Calculated properties

crystal	case	theory	remark	mixing enthalpy ΔH_mix with respect to TlF and TlH in the same 2D structure [meV per atom]
Tl4HF3	two-dimensional (2D) nanosheet	HSE03	doubtful: it includes the strain energy of another functional's geometry	2.251
Tl2HF	two-dimensional (2D) nanosheet	PET-MAD-S 1.6 (machine-learned potential)	doubtful: the cell and its end members may not have kept one structure	26.70